Calculations on ZrNi3Ge2 (P63/mmc) with DFT-r2SCAN yield a volume per atom of 13.8 Å³ per atom.
With HSE06+D3, we obtain for CTe2 (P42/mnm) (at 0.5 GPa) a calculated smallest direct gap of 1.645 eV.